Simulation summary

Within optB88-vdW//r²SCAN+rVV10, the reaction HfCl4 → HfCl3* + Cl* at a full inhibitor layer of acetic acid (bound by AcOH → C2H3O2* + ½ H2; 7.2 per nm²), less one molecule per cell, on pristine Pt(111) (in-plane cell area 1.67 nm²) (remark: not checked against measurements; includes a rearrangement of the surface; the inhibitors move aside, over an unknown barrier) is found to have an adsorbed-product state energy with respect to the isolated reactants of -1.53 eV.